r2SCAN ΔSCF on r2SCAN+rVV10 geometries run on α-cristobalite SiO2 (101) with silanol number α_OH = 4.9 nm⁻² (single silanols), C atom (in C8H21HfN2; bonded to 2 H, N and C; C-N 1.46 Å, C-C 1.53 Å; one of 3 alike) of the adsorbed product of the step O-Hf(NEt2)3* → O-HfH(NEt2)2* + EtN=CHMe (earlier: Hf(NEt2)4 binds at O-H and loses NEt2 as HNEt2), surface concentration Γ = 0.61 nm⁻² (remark: not checked against measurements; the product may have lower forms) finished: core-level C 1s binding-energy shift (relative to C bonded to 2 H, N and C in gaseous Hf(NEt2)4, a mean over 8 such atoms) = -0.11 eV, initial-state part of the C 1s shift (relative to C bonded to 2 H, N and C in gaseous Hf(NEt2)4, a mean over 8 such atoms) = 0.37 eV, final-state (screening) part of the C 1s shift (relative to C bonded to 2 H, N and C in gaseous Hf(NEt2)4, a mean over 8 such atoms) = -0.48 eV
r2SCAN ΔSCF on r2SCAN+rVV10 geometries run on hydroxylated monoclinic HfO2(-111), with 2.3 terminal OH and 2.3 bridging OH per nm², C atom (in C11H19O2; bonded to 3 H and C; one of 6 alike) of reacted 2,2,6,6-tetramethyl-3,5-heptanedione (enol) (split into C11H19O2 (on Hf) and H (on O)), coverage 0.57 per nm² (remark: not checked against measurements; other products may be lower) finished: core-level C 1s binding-energy shift (relative to C bonded to 3 H and C in gaseous Hthd, a mean over 6 such atoms) = -0.46 eV, initial-state part of the C 1s shift (relative to C bonded to 3 H and C in gaseous Hthd, a mean over 6 such atoms) = 0.58 eV, final-state (screening) part of the C 1s shift (relative to C bonded to 3 H and C in gaseous Hthd, a mean over 6 such atoms) = -1.04 eV